Within GGA-PBEsol, a (100)-oriented SrPd2Sb2 surface (space group #129) (film thickness 6.9 Å) is found to have a surface energy σ of 0.85 J m-2.

Within SCAN+rVV10, the (11-20) surface of InGaAl3Sb5 (space group R3m) (4.4 Å film) (remark: doubtful: it includes the strain energy of another functional's geometry) is found to have a surface energy σ of 0.56 J m-2.

a (100)-oriented NbNiGe surface (space group #62) (film thickness 12.5 Å) was studied in HSE (remark: doubtful: it includes the strain energy of another functional's geometry), where its surface energy σ equals 2.88 J m-2.

Within MS1, a (001)-oriented low-temperature orthorhombic NaCN surface (space group #59) (film thickness 9.7 Å) (remark: doubtful: it includes the strain energy of another functional's geometry) is found to have a surface energy σ of 0.46 J m-2.

Within PET-OMAD-S (machine-learned potential), a (110)-oriented V2MoPd surface (space group #123) (film thickness 6.5 Å) is found to have a surface energy σ of 2.34 J m-2.

a (110)-oriented Pt2Pd surface (space group #139) (film thickness 9.8 Å) was studied in r²SCAN, where its surface energy σ equals 1.95 J m-2.

a (100)-oriented Mg2PtPd3 surface (space group #65) (film thickness 4.0 Å) was studied in r2SCAN+SOC (remark: doubtful: it includes the strain energy of another functional's geometry), where its surface energy σ equals 1.60 J m-2.

Within HSE, the (100) surface of PoGa2Se4 (space group I4/m) (7.5 Å film) (remark: doubtful: it includes the strain energy of another functional's geometry) is found to have a surface energy σ of 0.17 J m-2.

Within GGA-PBEsol, a (10-10)-oriented PtAu surface (space group #194) (film thickness 9.7 Å) is found to have a surface energy σ of 1.26 J m-2.

Within GGA-PBEsol, a (0001)-oriented Ho2O3 surface (space group #164) (film thickness 11.5 Å) (remark: not the ground state) is found to have a surface energy σ of 0.90 J m-2.

a (110)-oriented RhCoZnAl surface (space group #216) (film thickness 4.1 Å) was studied in PBEsol+SOC (remark: doubtful: it includes the strain energy of another functional's geometry), where its surface energy σ equals 2.17 J m-2.

Within HSE, a (001)-oriented V3Mo surface (space group #63) (film thickness 6.4 Å) (remark: doubtful: it includes the strain energy of another functional's geometry) is found to have a surface energy σ of 2.88 J m-2.

a (11-20)-oriented Nb4V2Mo3 surface (space group #164) (film thickness 4.5 Å) was studied in SevenNet-0 (machine-learned potential), where its surface energy σ equals 2.41 J m-2.

Within MEAM (force field), a (11-20)-oriented Ni3Cu surface (space group #166) (film thickness 6.2 Å) is found to have a surface energy σ of 1.84 J m-2.

Within r²SCAN, a (010)-oriented ordered In0.5Ga0.5As0.75Sb0.25 surface (space group #8) (film thickness 10.6 Å) is found to have a surface energy σ of 0.46 J m-2.

The (010) surface of CoPt2Ni3 (space group Cm) (3.9 Å film) was studied in EAM (force field), where its surface energy σ equals 2.62 J m-2.

The (100) surface of Mg5Zn4 (space group I4/mmm) (17.5 Å film) was studied in PET-MAD-S 1.6 (machine-learned potential), where its surface energy σ equals 0.79 J m-2.

Within GGA-PBEsol, a (110)-oriented MgHfPtZn surface (space group #216) (film thickness 6.8 Å) is found to have a surface energy σ of 1.58 J m-2.

Within HSE, a (110)-oriented TiRuRhZn surface (space group #99) (film thickness 4.3 Å) (remark: doubtful: it includes the strain energy of another functional's geometry) is found to have a surface energy σ of 2.27 J m-2.

a (11-20)-oriented CaNiSi2 surface (space group #194) (film thickness 9.6 Å) was studied in GGA-PBEsol, where its surface energy σ equals 1.24 J m-2.

Within r²SCAN, a (110)-oriented Ni5Cu surface (space group #123) (film thickness 3.5 Å) is found to have a surface energy σ of 2.39 J m-2.

a (110)-oriented Y4ScS4 surface (space group #87) (film thickness 11.9 Å) was studied in HSE (remark: doubtful: it includes the strain energy of another functional's geometry), where its surface energy σ equals 1.02 J m-2.

a (100)-oriented Co2PtNi8 surface (space group #12) (film thickness 12.3 Å) was studied in r²SCAN, where its surface energy σ equals 2.75 J m-2.

a (001)-oriented Na4UO5 surface (space group #87) (film thickness 6.9 Å) was studied in PBEsol+U (remark: doubtful: it includes the strain energy of another functional's geometry), where its surface energy σ equals 0.57 J m-2.

a (11-20)-oriented Mg4IrPtAl2 surface (space group #187) (film thickness 4.3 Å) was studied in HSE (remark: doubtful: it includes the strain energy of another functional's geometry), where its surface energy σ equals 1.28 J m-2.

Within r2SCAN+SOC, the (010) surface of LaIrAl (space group Pnma) (4.2 Å film) (remark: doubtful: it includes the strain energy of another functional's geometry) is found to have a surface energy σ of 0.96 J m-2.

a (100)-oriented HfCo4As2 surface (space group #136) (film thickness 10.4 Å) was studied in HISS (remark: doubtful: it includes the strain energy of another functional's geometry), where its surface energy σ equals 1.18 J m-2.

a (101)-oriented MgLa3Y2 surface (space group #123) (film thickness 10.6 Å) was studied in r²SCAN (remark: doubtful: it includes the strain energy of another functional's geometry), where its surface energy σ equals 0.90 J m-2.

Within GGA-PBEsol, the (10-10) surface of Zr3NiCu2Al3 (space group P-62m) (11.2 Å film) is found to have a surface energy σ of 2.20 J m-2.

Within HSEsol, a (100)-oriented AgCuIn2Se4 surface (space group #121) (film thickness 8.9 Å) (remark: doubtful: it includes the strain energy of another functional's geometry) is found to have a surface energy σ of 0.86 J m-2.

a (110)-oriented K3In2Br5 surface (space group #139) (film thickness 9.8 Å) was studied in HSE, where its surface energy σ equals 0.09 J m-2.

Within r2SCAN+D3(BJ), a (11-20)-oriented Zr2TiN surface (space group #194) (film thickness 7.9 Å) is found to have a surface energy σ of 2.34 J m-2.